Computed values

| Formula | Case | Functional | Remark | Result |
|---|---|---|---|---|
| amorphous Ga2O3 | Ta on Ga's site, mean over sites | hybrid DFT (HSE06) | this method failed its lab check; a learned potential made the glass | effective Hubbard U in charge state +1 -0.18 eV |
| a-N40O20Si40 | point defect Se_N, avg. over sites | hybrid DFT (HSE06) | this method failed its lab check in oxides; a learned potential made the glass | effective Hubbard U in charge state 0 -0.93 eV |
| a-O71.43Ta28.57 | point defect C_i, avg. over sites | hybrid DFT (HSE06) | this method failed its lab check; a learned potential made the glass | effective Hubbard U in charge state +1 -0.32 eV; effective Hubbard U in charge state 0 0.19 eV; effective Hubbard U in charge state -1 -0.15 eV; effective Hubbard U in charge state -2 0.46 eV; effective Hubbard U in charge state -3 -0.95 eV |
| amorphous HfO2 | interstitial Ru, mean over sites | hybrid DFT (HSE06) | this method failed its lab check; a learned potential made the glass | effective Hubbard U in charge state +3 0.71 eV; effective Hubbard U in charge state +2 1.19 eV; effective Hubbard U in charge state +1 0.31 eV |